We ran r2SCAN on a (111)-oriented surface of sulvanite Cu₃S₄V [P-43m] (remark: may be polar) and found that its surface energy is 0.68 J/m².
We ran r2SCAN on a (100)-oriented surface of BiSn [Fm-3m] and found that its surface energy is 0.29 J/m².
We ran r2SCAN on a (101)-oriented surface of LaOP [P2₁/m] and found that its surface energy is 0.74 J/m².
We ran r2SCAN on a (22-1)-oriented surface of BiLaO₄ [C2/c] and found that its surface energy is 0.82 J/m².
When a (110)-oriented surface of BiLa₃O₇ [Cmcm] is calculated with r2SCAN (remark: may be polar), the surface energy is 1.01 J/m².
We ran r2SCAN+rVV10 on the (0001) surface of Sr3Pb2Bi2Te2S6 [P-3m1] and found that its surface energy is 0.15 J/m².
When a (110)-oriented surface of Be₃₂SSe₃₁ [P-43m] is calculated with r2SCAN, the surface energy is 0.57 J/m².
We ran r2SCAN on the (100) surface of Ru16AgSi15 [Fm-3m] and found that its surface energy is 2.15 J/m².
When a (113)-oriented surface of CoGa₅Zr [P4/mmm] (nonmagnetic calculation) is calculated with PBEsol, the surface energy is 1.28 J/m².
When a (310)-oriented surface of ordered HgSe₀.₂₅S₀.₇₅ [C2] is calculated with r2SCAN, the surface energy is 0.18 J/m².
We ran r2SCAN on a (100)-oriented surface of AsCoHLa [P4/nmm] and found that its surface energy is 1.16 J/m².
We ran r2SCAN+rVV10 on a (001)-oriented surface of Ag₇AuPd₄ [P-1] and found that its surface energy is 1.38 J/m².
When the (041) surface of Zn15NbO16 [Cm] is calculated with r2SCAN, the surface energy is 0.80 J/m².
We ran r2SCAN on a (320)-oriented surface of CdMgSSe [Pna2₁] and found that its surface energy is 0.47 J/m².
When a (10-13)-oriented surface of AsLaPd [P6₃/mmc] is calculated with r2SCAN, the surface energy is 1.11 J/m².
When a (11-1)-oriented surface of B₃O₆Sb [C2] is calculated with r2SCAN, the surface energy is 0.70 J/m².
We ran RPBE on a (10-10)-oriented surface of Cd₂InPt [P6₃/mmc] and found that its surface energy is 0.57 J/m².
When a (001)-oriented surface of ludwigite-type AlBNi₂O₅ is calculated with r2SCAN+U, the surface energy is 1.35 J/m².
We ran PBEsol on a (0001)-oriented surface of rhombohedral silver antimony telluride and found that its surface energy is 0.35 J/m².
We ran r2SCAN on a (101)-oriented surface of AlCo₂Fe₂ [I4/mmm] and found that its surface energy is 2.62 J/m².
When the (10-11) surface of Ga3SiCN3 [P3m1] is calculated with r2SCAN (remark: may be polar), the surface energy is 2.77 J/m².
We ran r2SCAN+rVV10 on a (34-2)-oriented surface of β-tetraphosphorus pentasulfide and found that its surface energy is 0.18 J/m².
We ran r2SCAN+U+rVV10 on the (011) surface of KMnPO4·H2O [Pmn21] (remark: may be polar) and found that its surface energy is 0.63 J/m².
We ran r2SCAN+rVV10 on the (3-1-21) surface of Al4B6O15 [R3] and found that its surface energy is 1.23 J/m².
We ran r2SCAN on a (111)-oriented surface of half-Heusler CoSbZr [F-43m] (nonmagnetic calculation) (remark: may be polar) and found that its surface energy is 1.92 J/m².
When the (310) surface of Y5Bi4Te [I4/m] is calculated with r2SCAN+rVV10, the surface energy is 0.65 J/m².
We ran r2SCAN on a (111)-oriented surface of Hf₂In [I4/mcm] and found that its surface energy is 1.58 J/m².
When a (121)-oriented surface of AuCaRh [Imma] is calculated with r2SCAN, the surface energy is 1.18 J/m².
When the (013) surface of Cs2AgNbTe4 [Fddd] is calculated with r2SCAN+rVV10, the surface energy is 0.24 J/m².
When a (001)-oriented surface of CdIn₂Se₄ (cadmium indium selenide) [I-42m] is calculated with r2SCAN+rVV10, the surface energy is 0.54 J/m².
We ran r2SCAN on a (10-16)-oriented surface of 4H-silicon carbide [P6₃mc] (remark: may be polar) and found that its surface energy is 3.47 J/m². In experiments on SiC (phase not stated), the mean surface energy is 2.8 J/m² (ceramic).
When a (2-1-12)-oriented surface of InO₆ReSr [P-31c] is calculated with r2SCAN, the surface energy is 0.81 J/m².